formula  case  method  remark  CBM depth below vacuum [eV]
MnBi2Te4  2D sheet, 2L, θ = 180°, Te atop Bi  PBE+D3(BJ)  doubtful  4.1
MoSeTe  2D sheet  rev-vdW-DF2  doubtful  4.5
WTe2  2D sheet, two monolayers stacked with a 180° twist, tellurium over hollow sites  GGA-PBE  -  3.6
PtSSe  2D sheet, parallel bilayer, Se-on-S stacking  LDA  doubtful  5.6
ordered AlSe0.5S0.5  2D sheet, 2L, θ = 180°, Se atop S  BLYP+D3  doubtful  3.5
ScBiSe2Te  2D sheet, 2L, twist angle 0°, Te aligned over a subsurface Se atom  LDA  doubtful  4.0
Tl2O  sheet, two layers, turned 180°, Tl over a deeper Tl  SCAN  -  4.0
GeSb2Se4  2D sheet  rev-vdW-DF2  doubtful  5.7
SnSe2  2D sheet, two monolayers in the same orientation, selenium above selenium  HSE06@PBE  -  5.1
ordered In0.5Ga0.5Se  2D sheet, two monolayers stacked with a 180° twist, selenium over hollow sites  LDA  doubtful  4.8
ordered In0.5Ga0.5S0.5Se0.5  2D sheet, 2L, θ = 180°, S atop Ga  HSE06@PBE  doubtful  3.8
WSeTe  sheet, two layers, turned 180°, Se over W  LDA  doubtful  3.4